NH3(ads) on CH2CHCHCH2-precovered Ru(0001) with a CH2CHCHCH2 areal density of 2.0 × 10^14 cm⁻², periodic surface cell of 1.02 square nanometres; r2SCAN+rVV10//rev-vdW-DF2 (remark: the same calculation in rev-vdW-DF2 missed its lab check on clean surfaces); adsorption energy (negative values indicate binding) -0.85 eV; adsorption energy penalty vs. the clean surface (positive = weaker binding) 0.45 eV